Within r2SCAN+rVV10, CuHfTaTe5 [C2/m] (spin polarisation off) is found to have a density ρ of 7.74 g cm⁻³, a cohesive energy per atom of 4.50 eV/atom and a D(EF) of 0.16 per eV per atom.
Al2RuVO6 [P1] was studied in r2SCAN+U (remark: the magnetic order is undecided), where its maximum local magnetic moment equals 1.35 Bohr magnetons and its μ0M equals 0.00 T.
Within r2SCAN+rVV10, Bi2FeTe5 [P-3m1] is found to have a formation enthalpy of -0.11 eV/atom.
RbCaVO4 [P2_1/m] was studied in r2SCAN meta-GGA, where its density ρ equals 3.26 g cm⁻³, its formation energy with respect to competing phases equals 12 meV/atom and its cohesive energy per atom equals 5.49 eV/atom.
FeTa3N6 [Cm] was studied in r2SCAN meta-GGA, where its total magnetic moment per atom equals 0.00 μ_B/atom.
Within G₀W₀@r2SCAN, TmScS3 [R3c] (remark: 4f levels left out) is found to have a smallest direct energy gap from single-shot GW with r²SCAN orbitals and eigenvalues of 3.72 eV and an Eg,dir − Eg (G0W0 on r2SCAN) of 0.16 eV.
Within r2SCAN+U, FeGaAlRhO6 [P3m1] is found to have a bulk modulus K of 226 GPa.
BaInNb2N5 [Pna2_1] was studied in r2SCAN meta-GGA, where its V/N equals 17.6 Å³/atom.
lithium iron nitride [I-42d] was studied in HSE06 hybrid DFT, where its formation enthalpy equals -0.49 eV/atom.
Re2TcO6 [P-31m] was studied in r2SCAN meta-GGA, where its bulk modulus K equals 281 GPa.
YbSiBr6 [P-31m] was studied in r2SCAN+rVV10 (remark: the magnetic order is undecided), where its maximum local magnetic moment equals 0.79 Bohr magnetons and its μ0M equals 0.00 T.
Within r2SCAN meta-GGA, manganese(II) orthosilicate(111) [Fddd] is found to have a surface energy γ of 0.72 J/m2.